Computed values

PBEsol run on PtPdFe3 (I4mm, tetragonal) finished: density = 12.16 g/cm3, mean NN distance = 2.488 Å, cell length a = 2.827 Å, lattice parameter c = 16.03 Å, Fe-site bond length averaged over the 12 nearest neighbours = 2.593 Å
r2SCAN+rVV10 run on MoVPt2Te8 (P2, monoclinic) (remark: doubtful) finished: density = 8.165 g/cm3, mean NN distance = 2.666 Å, cell length a = 6.295 Å, lattice parameter b = 7.463 Å, lattice parameter c = 6.745 Å, conventional unit-cell parameter β = 90.75 deg
PBEsol run on Pb3SnCd2Te6 (P3m1, trigonal) finished: density = 7.772 g/cm3, mean NN distance = 3.101 Å, cell length a = 4.448 Å, lattice parameter c = 21.58 Å, Cd-site bond length averaged over the 6 nearest neighbours = 3.032 Å
PBEsol run on Ti5Ta4Co (P4/mmm, tetragonal) finished: density = 10.56 g/cm3, mean NN distance = 2.740 Å, cell length a = 3.062 Å, lattice parameter c = 17.14 Å, mean radius of the first coordination shell around the titanium site = 2.768 Å
r2SCAN run on Ag2ScAsSe4 (Imma, orthorhombic) finished: density = 6.235 g/cm3, mean NN distance = 2.753 Å, cell length a = 7.868 Å, lattice parameter b = 7.883 Å, lattice parameter c = 11.19 Å, Sc-site bond length averaged over the 6 nearest neighbours = 2.730 Å
r2SCAN run on Sr2LuInTe4 (P2/m) finished: density = 5.794 g/cm3, mean NN distance = 3.173 Å, cell length a = 7.820 Å, lattice parameter b = 4.598 Å, lattice parameter c = 8.205 Å, conventional unit-cell parameter β = 108.6 deg
r2SCAN run on LuPt7 (Fm-3m, cubic) finished: density = 19.97 g/cm3, mean NN distance = 2.829 Å, cell length a = 8.002 Å, Lu-site bond length averaged over the 12 nearest neighbours = 2.829 Å
PBEsol run on ordered Mg0.2Zn0.8S0.2Te0.8 (I-4m2, tetragonal) finished: density = 5.093 g/cm3, mean NN distance = 2.570 Å, cell length a = 4.240 Å, lattice parameter c = 30.05 Å, Zn-site bond length averaged over the 4 nearest neighbours = 2.566 Å
r2SCAN run on La3Rh4Si4 (Immm) finished: density = 7.248 g/cm3, mean NN distance = 2.622 Å, cell length a = 4.152 Å, lattice parameter b = 4.195 Å, lattice parameter c = 24.75 Å, mean radius of the first coordination shell around the silicon site = 2.430 Å
PBEsol run on Hf4NbFe5 (P4/mmm, tetragonal), AFM, alternating (100) planes finished: density = 12.36 g/cm3, mean NN distance = 2.655 Å
r2SCAN run on La2Au3Sn6 (I4mm, tetragonal) finished: density = 9.191 g/cm3, mean NN distance = 2.881 Å, cell length a = 4.584 Å, lattice parameter c = 27.18 Å, mean radius of the first coordination shell around the gold site = 2.769 Å
HSE06 run on ordered Al2SiSe0.5S0.5 (P1, triclinic) finished: density = 2.531 g/cm3, mean NN distance = 2.398 Å, cell length a = 6.863 Å, lattice parameter b = 6.886 Å, lattice parameter c = 8.054 Å
r2SCAN run on BaScTi2O6 (P4/mmm, tetragonal) finished: density = 5.215 g/cm3, mean NN distance = 2.082 Å, cell length a = 3.921 Å, lattice parameter c = 7.746 Å, Sc-site bond length averaged over the 12 nearest neighbours = 2.664 Å
r2SCAN run on ordered Ta0.5Nb0.5RuCu2 (Pmm2, orthorhombic) finished: density = 11.10 g/cm3, mean NN distance = 2.596 Å, cell length a = 3.641 Å, lattice parameter b = 3.904 Å, lattice parameter c = 7.682 Å, Cu-site bond length averaged over the 12 nearest neighbours = 2.677 Å
r2SCAN run on Zr3NiGa2Al3 (P-62m) finished: density = 6.029 g/cm3, mean NN distance = 2.599 Å, cell length a = 6.662 Å, lattice parameter c = 3.961 Å, Zr-site bond length averaged over the 15 nearest neighbours = 3.104 Å
PBEsol run on Os5Ir (Amm2, orthorhombic) finished: density = 22.75 g/cm3, mean NN distance = 2.666 Å, cell length a = 4.317 Å, lattice parameter b = 2.725 Å, lattice parameter c = 14.19 Å, Os-site bond length averaged over the 12 nearest neighbours = 2.698 Å